When the protolytic elimination of HI from Ti(NH2)I3 + NH3 to form Ti(NH2)2I2 in the gas phase is calculated with ωB97M-V//ωB97X-D3(BJ) (remark: this method missed its lab check on activation energies; the saddle lies below the separated products), the enthalpy of the singlet transition state relative to the separated reactants at 298 K is 44.9 kJ mol⁻¹. We ran PBE0-D3(BJ)//ωB97X-D3(BJ) on the exchange reaction GeH2Cl2(g) + AlH3(g) → GeH3Cl(g) + AlH2Cl(g) (remark: not checked against measurements) and found that its enthalpy of the singlet transition state relative to the separated reactants at 298 K is -23.6 kJ mol⁻¹. When the gas-phase reaction Mo(cyclo[CH2CHCHCHCHCHCH])(CO)2 + Si(OH)2(OSiH3)2 → MoH(cyclo[CH2CHCHCHCHCHCH])(OSi(OH)(OSiH3)2)(CO)2 (second reactant: a molecular model of a geminal silanol; surface modeled: silica) is calculated with PBE0-D3(BJ)//ωB97X-D3(BJ) (remark: not checked against measurements), the enthalpy of the singlet transition state relative to the separated reactants at 298 K is -17.5 kJ mol⁻¹. We ran r2SCAN-D4//ωB97X-D3(BJ) on the gas-phase ligand exchange B(CH3)3 + Si(CH3)3(N(CH3)2) → B(CH3)2(N(CH3)2) + Si(CH3)4 (remark: not checked against measurements) and found that its enthalpy of the singlet transition state relative to the separated reactants at 298 K is 138.9 kJ mol⁻¹. When the ligand-exchange reaction (cod)PtH(CH3) + BH3 → (cod)PtH2 + BH2CH3 in the gas phase (cod: 1,5-cyclooctadiene) is calculated with PBE0-D3(BJ)//ωB97X-D3(BJ) (remark: not checked against measurements), the enthalpy of the singlet transition state relative to the separated reactants at 298 K is -28.8 kJ mol⁻¹. When the protolytic elimination of CH4 from SiH(CH3)(OCH3)2 + CH3OH to form SiH(OCH3)3 in the gas phase is calculated with r2SCAN-D4//ωB97X-D3(BJ) (remark: the same calculation in ωB97M-V missed its lab check on activation energies), the enthalpy of the singlet transition state relative to the separated reactants at 298 K is 134.5 kJ mol⁻¹. We ran PW6B95-D3(BJ)//ωB97X-D3(BJ) on the protolytic elimination of HF from W(CH3O)F5 + CH3OH to form W(CH3O)2F4 in the gas phase (remark: the same calculation in ωB97M-V missed its lab check on activation energies) and found that its enthalpy of the singlet transition state relative to the separated reactants at 298 K is 51.1 kJ mol⁻¹. We ran PBE0-D3(BJ)//ωB97X-D3(BJ) on the exchange reaction MoH3Cl2(g) + SiH4(g) → MoH4Cl(g) + SiH3Cl(g) (remark: not checked against measurements; the saddle lies below the separated products; a lower saddle may exist) and found that its enthalpy of the doublet transition state relative to the separated reactants at 298 K is 50.7 kJ mol⁻¹. When the gas-phase reaction Hf(CH3O)(MeCp)2(CH3) + SiH3NHSiH3 → Hf(N(SiH3)2)(CH3O)(MeCp)2 + CH4 (second reactant: a molecular model of an imide bridge; surface modeled: silicon nitride) is calculated with PBE0-D3(BJ)//ωB97X-D3(BJ) (remark: not checked against measurements), the enthalpy of the singlet transition state relative to the separated reactants at 298 K is 63.7 kJ mol⁻¹. When the gas-phase protolysis Ir(CH2CHCHCH2)Cp + HI → Ir(CH2CHCHCH2)I + CpH is calculated with r2SCAN-D4//ωB97X-D3(BJ) (remark: the same calculation in ωB97M-V missed its lab check on activation energies), the enthalpy of the singlet transition state relative to the separated reactants at 298 K is 79.5 kJ mol⁻¹. We ran ωB97M-V//ωB97X-D3(BJ) on the protolytic elimination of HCl from RuCl4 + N2H4 to form Ru(NH2NH)Cl3 in the gas phase (remark: this method missed its lab check on activation energies; the saddle lies below the separated products; a ground state's spin is unsure; spin-contaminated) and found that its enthalpy of the singlet transition state relative to the separated reactants at 298 K is -68.2 kJ mol⁻¹. When the gas-phase protolysis SnCl2 + HI → SnClI + HCl is calculated with PBE0-D3(BJ)//ωB97X-D3(BJ) (remark: the same calculation in ωB97M-V missed its lab check on activation energies; the saddle lies below the separated products), the enthalpy of the singlet transition state relative to the separated reactants at 298 K is -27.5 kJ mol⁻¹. We ran ωB97M-V//ωB97X-D3(BJ) on the protolytic elimination of CH3CHCH2 from Rh(CH2CHCH2)3 + PH3 to form Rh(CH2CHCH2)2(PH2) in the gas phase (remark: this method missed its lab check on activation energies) and found that its enthalpy of the singlet transition state relative to the separated reactants at 298 K is 50.0 kJ mol⁻¹. We ran ωB97M-V//ωB97X-D3(BJ) on the gas-phase protolysis Pt(MeCp)(CH3)3 + CH3SH → Pt(CH3S)(MeCp)(CH3)2 + CH4 (remark: this method missed its lab check on activation energies) and found that its enthalpy of the singlet transition state relative to the separated reactants at 298 K is 140.8 kJ mol⁻¹. We ran PBE0-D3(BJ)//ωB97X-D3(BJ) on the vapor-phase protonolysis Rh(C5H4Et)(CO)2 + HBr → RhBr(CO)2 + C5H5Et (EtCpH: 1-ethylcyclopentadiene) (remark: the same calculation in ωB97M-V missed its lab check on activation energies; the saddle lies below the separated products) and found that its enthalpy of the singlet transition state relative to the separated reactants at 298 K is 64.0 kJ mol⁻¹. When the gas-phase protolysis SiF4 + CH3SH → SiF3SCH3 + HF is calculated with PW6B95-D3(BJ)//ωB97X-D3(BJ) (remark: the same calculation in ωB97M-V missed its lab check on activation energies), the enthalpy of the singlet transition state relative to the separated reactants at 298 K is 146.3 kJ mol⁻¹. We ran PW6B95-D3(BJ)//ωB97X-D3(BJ) on the protolytic elimination of H2 from GeH(OCH3)3 + CH3OH to form Ge(OCH3)4 in the gas phase (remark: the same calculation in ωB97M-V missed its lab check on activation energies) and found that its enthalpy of the singlet transition state relative to the separated reactants at 298 K is 133.5 kJ mol⁻¹. We ran ωB97M-V//ωB97X-D3(BJ) on the gas-phase oxidative addition Pt(CH3)2(CO)2 + SiH2Cl2 → PtH(SiHCl2)(CH3)2(CO)2 (remark: this method missed its lab check on activation energies) and found that its enthalpy of the singlet transition state relative to the separated reactants at 298 K is 72.8 kJ mol⁻¹. When the gas-phase protolysis MoI4 + H2O2 → Mo(OOH)I3 + HI is calculated with PW6B95-D3(BJ)//ωB97X-D3(BJ) (remark: the same calculation in ωB97M-V missed its lab check on activation energies), the enthalpy of activation at 298 K (triplet pathway, from separated reactants) is 30.6 kJ mol⁻¹. We ran CCSD(T)//ωB97X-D3(BJ) on the protolytic elimination of HCl from MoCl4 + HBr to form MoBrCl3 in the gas phase (remark: the same calculation in ωB97M-V missed its lab check on activation energies; its basis overbinds saddles with such heavy atoms, so the barrier is probably too low) and found that its enthalpy of activation at 298 K (triplet pathway, from separated reactants) is 46.6 kJ mol⁻¹. We ran r2SCAN-D4//ωB97X-D3(BJ) on the gas-phase protolysis MnCp2 + CH3CH2OH → Mn(CH3CH2O)Cp + CpH (remark: the same calculation in ωB97M-V missed its lab check on activation energies; the saddle lies below the separated products; a ground state's spin is unsure) and found that its activation enthalpy at 298 K (from separated reactants, sextet path) is 3.2 kJ/mol. When the gas-phase protolysis Cu(P(CH3)3)(acac) + HCl → Cu(P(CH3)3)Cl + Hacac (Hacac: acetylacetone (enol), acac: acetylacetonate) is calculated with PW6B95-D3(BJ)//ωB97X-D3(BJ) (remark: the same calculation in ωB97M-V missed its lab check on activation energies), the enthalpy of the singlet transition state relative to the separated reactants at 298 K is -35.2 kJ mol⁻¹. We ran CCSD(T)//ωB97X-D3(BJ) on the protolytic elimination of HI from TiI4 + PH3 to form Ti(PH2)I3 in the gas phase (remark: the same calculation in ωB97M-V missed its lab check on activation energies; its basis overbinds saddles with such heavy atoms, so the barrier is probably too low) and found that its enthalpy of the singlet transition state relative to the separated reactants at 298 K is 147.1 kJ mol⁻¹. When the protolytic elimination of CH4 from Pt(CH3)2(CO)2 + HCOOH to form Pt(HCOO)(CH3)(CO)2 in the gas phase is calculated with CCSD(T)//ωB97X-D3(BJ) (remark: the same calculation in ωB97M-V missed its lab check on activation energies; its basis overbinds saddles with such heavy atoms, so the barrier is probably too low), the enthalpy of the singlet transition state relative to the separated reactants at 298 K is 113.5 kJ mol⁻¹. When the exchange reaction RhCl(PF3)2(g) + SiH2I2(g) → RhI(PF3)2(g) + SiH2ClI(g) is calculated with ωB97M-V//ωB97X-D3(BJ) (remark: not checked against measurements; the saddle lies below the separated products), the enthalpy of the singlet transition state relative to the separated reactants at 298 K is -58.9 kJ mol⁻¹. When the gas-phase ligand exchange Si(CH3)3(OCH3) + Al(CH3)3 → Si(CH3)4 + Al(CH3O)(CH3)2 is calculated with PBE0-D3(BJ)//ωB97X-D3(BJ) (remark: not checked against measurements), the enthalpy of the singlet transition state relative to the separated reactants at 298 K is 42.7 kJ mol⁻¹. We ran PBE0-D3(BJ)//ωB97X-D3(BJ) on the gas-phase abstraction Al(CH3CH(CH3)O)(CH3)2 + F → Al(CH3CH(CH3)O)(CH2)(CH3) + HF (remark: the same calculation in ωB97M-V missed its lab check on activation energies; the saddle lies below the separated products) and found that its enthalpy of the doublet transition state relative to the separated reactants at 298 K is -182.4 kJ mol⁻¹. When the abstraction reaction Ti(CH3)Cl3 + CH3 → Ti(CH3)Cl2 + CH3Cl in the gas phase is calculated with PW6B95-D3(BJ)//ωB97X-D3(BJ) (remark: the same calculation in ωB97M-V missed its lab check on activation energies), the enthalpy of the doublet transition state relative to the separated reactants at 298 K is 47.0 kJ mol⁻¹. We ran PBE0-D3(BJ)//ωB97X-D3(BJ) on the gas-phase protolysis MoO2(acac)2 + CH3CH(CH3)OH → MoO2(CH3CH(CH3)O)(acac) + Hacac (Hacac: acetylacetone (enol), acac: acetylacetonate) (remark: the same calculation in ωB97M-V missed its lab check on activation energies; the saddle lies below the separated products) and found that its enthalpy of the singlet transition state relative to the separated reactants at 298 K is -23.7 kJ mol⁻¹. We ran ωB97M-V//ωB97X-D3(BJ) on the gas-phase formation of MoO2(SiCl3)I and SiCl3I from MoO2I2 and Si2Cl6 by silylation (remark: not checked against measurements; a lower saddle may exist) and found that its enthalpy of the singlet transition state relative to the separated reactants at 298 K is 233.2 kJ mol⁻¹. When the protolytic elimination of HF from Ru(OH)F4 + H2O to form Ru(OH)2F3 in the gas phase is calculated with CCSD(T)//ωB97X-D3(BJ) (remark: the same calculation in ωB97M-V missed its lab check on activation energies; the saddle lies below the separated products; its basis overbinds saddles with such heavy atoms, so the barrier is probably too low), the H(TS) − H(separated reactants) at 298 K on the quartet path is -56.3 kJ mol⁻¹. We ran PBE0-D3(BJ)//ωB97X-D3(BJ) on the gas-phase protolysis SiH2(N(CH3)2)(OH) + H2O → SiH(N(CH3)2)(OH)2 + H2 (remark: the same calculation in ωB97M-V missed its lab check on activation energies) and found that its enthalpy of the singlet transition state relative to the separated reactants at 298 K is 105.9 kJ mol⁻¹.